DFT results

| formula | symmetry | theory | result |
|---|---|---|---|
| LiAg2NpCl8 | P2/m | r2SCAN+rVV10 | saturation magnetic polarisation J_s 0.079 T; Fermi-level spin polarization 100 % |
| Cs₄(O₂)₃ | P1 | r²SCAN | saturation magnetic polarisation J_s 0.10 T; Fermi-level spin polarization -100 % |
| Eu2UO5 | C2/c | r²SCAN | saturation magnetic polarisation J_s 1.31 T; Fermi-level spin polarization 100 % |
| VSeS | R-3m | r2SCAN+rVV10 | saturation magnetic polarisation J_s 0.21 T; Fermi-level spin polarization 79 % |
| La5FePb3 | P63/mcm | r²SCAN | saturation magnetic polarisation J_s 0.041 T; Fermi-level spin polarization -76 % |
| La₁₂Ga₅Al | Immm | r²SCAN | saturation magnetic polarisation J_s 0.027 T; Fermi-level spin polarization -4 % |
| Ba₂YF₈ | C2/m | r²SCAN | saturation magnetic polarisation J_s 0.070 T; Fermi-level spin polarization -100 % |
| K₂LiPu₃O₁₂ | R-3m | r²SCAN | saturation magnetic polarisation J_s 0.039 T |